Simulation summary

1. diffusive transport of platinum along the Ir(111)/TiN(111) coincidence interface (TiN terminated by Ti), 16:13 coincidence cell, rotation angle 13.9°, TiN strained by 0.8% and 0.8%: PBEsol (remark: the same calculation in r2SCAN missed its lab check; an idealized interface; metastable, as the host can rebuild around the defect) Pt–V pair migration energy along [-101] (Ir sites) 2.54 eV, Pt–V pair migration energy along [1-21] (Ir sites) 2.54 eV